Calculated properties

ordered AlP0.5As0.5 [P3m1], (11-20) facet, t_film = 9.9 Å; DFT-PBE; nearest-neighbor distance averaged over all atoms 2.383 Å; film thickness measured between the outermost atomic centers 8.514 Å; minimum atomic pair distance r_min 2.317 Å
ordered W0.5Mo0.5Si2 [Cmmm], (100) facet, t_film = 4.6 Å; DFT-PBE; nearest-neighbor distance averaged over all atoms 2.533 Å; film thickness measured between the outermost atomic centers 2.485 Å; minimum atomic pair distance r_min 2.528 Å
KI [Pm-3m], (110) surface, 15.4 Å film; DFT-PBE; nearest-neighbor distance averaged over all atoms 3.714 Å; film thickness measured between the outermost atomic centers 12.36 Å; minimum atomic pair distance r_min 3.654 Å
ordered In0.6Al0.4P [R3m], (11-20) facet, t_film = 6.1 Å; DFT-PBE; nearest-neighbor distance averaged over all atoms 2.454 Å; film thickness measured between the outermost atomic centers 4.739 Å; minimum atomic pair distance r_min 2.329 Å